r²SCAN+rVV10 run on unsupported 6-cation-layer (100) slab cleaved from ferroelectric o-HfO2 (Pca21), polar axis: c, substitution: 3 O → 2 N, substitutions per face per cell: 1, cell area: 25 Å² (remark: not checked against measurements) finished: surface energy (mean of both faces, relative to the crystal and free NH3 and H2O at 0 K) = 5.98 J/m2, E_form referenced to monoclinic P21/c bulk and free molecular NH3 and H2O at 0 K = 1616.8 meV per cation, energy of the parent bulk crystal relative to the bulk monoclinic (P21/c) phase = 44.8 meV per cation, formation energy from the clean slab per 2 N substituted for 3 O (NH3 consumed, H2O released, negative if exothermic) = 6.300 eV, absolute electrostatic potential energy difference between the vacuum regions on either side of the slab = 0.01 eV, ionization potential change ΔI compared with the bare slab (bulk valence band top to vacuum level, both faces averaged) = -0.18 eV
PBEsol on r²SCAN+rVV10 geometries run on m-Hf0.5Zr0.5O2 (001) slab in vacuum (P21/c, 8 cation layers), layered order with Hf and Zr each on every other plane, no surface passivation (remark: not checked against measurements) finished: surface energy (mean of both faces) = 1.62 J/m2, total energy relative to the bulk m-phase (P21/c) = 336.9 meV per cation, energy of the parent bulk crystal relative to the bulk monoclinic (P21/c) phase = 0.1 meV per cation, absolute electrostatic potential energy difference between the vacuum regions on either side of the slab = 0.16 eV
PBEsol on r²SCAN+rVV10 geometries run on m-ZrO2 (100) slab in vacuum (P21/c, 6 cation layers), each surface carrying 2 added NH3 per 28 Å² (remark: not checked against measurements) finished: surface energy (mean of both faces, relative to the crystal and free NH3 at 0 K) = 0.33 J/m2, formation energy relative to monoclinic P21/c bulk and gas-phase NH3 at 0 K = 95.0 meV per cation, energy of adsorption on the initially bare film, per NH3 (negative when energetically favoured) = -1.095 eV